PBEsol+Gutzwiller gives SrRh2Sb2 (space group I4/mmm) a m*/m_band (Gutzwiller approximation) of 1.04, a T-linear electronic heat capacity coefficient per formula unit within the Gutzwiller approximation (GA) of 9.1 mJ/(mol K²) and an RMS local magnetic moment along one axis on the most magnetic site (Gutzwiller approximation) of 1.04 μB.